Simulation summary

At the DFT (r2SCAN) level, aluminum arsenate [Cmmm, #65] (600 K) shows a force from third-order IFCs as % of that from second-order IFCs at classical thermal displacements of 14, a percent of heat-carrying phonon scattering due to four-phonon processes of 7 and a Wigner coherence term as a percentage of total κL of 3.

At the PBEsol + spin-orbit coupling level, the scandium telluride Sc₈Te [P6̄2m, #189] shows a maximum phonon energy of 32 meV.